When the reaction Ir(EtCp)(CO)2* → Ir(EtCp)(CO)* + CO* on Ir(111) precovered with 7.4 O per nm² (supercell area of 1.61 nm²) is calculated with rev-vdW-DF2 (remark: the saddle has no imaginary mode on a rigid slab), the Ir-C distance in the transition state (breaking bond) is 3.18 Å, the net Bader charge on the adsorbate in the transition state is 0.10 e and the zero-point correction to the forward barrier is 0.00 eV.